Computed values

Compound	Space group	System	Theory	Remark	Result
GaZn₅Ca₆	Cmmm, #65	-	DFT-PBEsol	-	electronic DOS in a window of about ±0.4 eV centered on the Fermi energy 0.615 states/eV per atom
RhIr₃Si₄	Pm, #6	neutral Si-site vacancy (V_Si) (site 3 of 4), 32-atom cell	DFT-PBEsol	-	electronic DOS in a window of about ±0.4 eV centered on the Fermi energy 0.442 states/eV per atom
Rh₂MgSi	Cmcm, #63	-	DFT-PBEsol	-	E_form -0.7 eV per atom
triclinic NbS₃	-	-	HSE06+D3	-	mean atomic volume 19 Å^3/atom
Ni₆Sb	P4/mmm, #123	-	PBEsol+DMFT	-	largest persistent d-electron local moment in the paramagnet 0.331 Bohr magnetons; largest equal-time local magnetic moment of any d shell 1.035 Bohr magnetons
ordered Cd₀.₆Zn₀.₄Se₀.₂Te₀.₅S₀.₃	Pm, #6	-	DFT-r2SCAN	doubtful: it includes the strain energy of another functional's geometry	E_form -0.6 eV per atom
InSrN	P4/nmm, #129	-	PET-MAD-S 1.6 (machine-learned potential)	without LO-TO splitting	highest optical phonon frequency at Γ 617 1/cm
Au₂Ni	C2/m, #12	-	DFT-PBEsol	-	total magnetic moment per atom 0.1 μB per atom
ordered Cs₀.₅Rb₀.₅YSe₂	P6̄m2, #187	neutral Y-site vacancy (V_Y), 32-atom cell	DFT-r2SCAN	doubtful	total spin moment per cell 1 Bohr magnetons
LaRhGe	C2/m	(001) surface, 20.7 Å film	DFT-HSE06	doubtful: it includes the strain energy of another functional's geometry	surface energy σ 0.8 J/m^2
MgNbRuAl	F-43m	neutral Ru-on-Al antisite, 32-atom cell	SOGGA11-X	-	total spin moment per cell 5 Bohr magnetons; highest spin magnetic moment among all atomic sites 2.511 Bohr magnetons
Cr₂Tl₄F₂I₅Cl	C2/m, #12	-	DFT-HSE06	doubtful: it includes the strain energy of another functional's geometry	E_form -1.2 eV per atom